Formula	Method	Energy difference ΔE with respect to the starting configuration [eV]
Si: silicon with 2 Sb added and 1 Si removed, in charge state +1, structure b3d112	PBEsol	0.42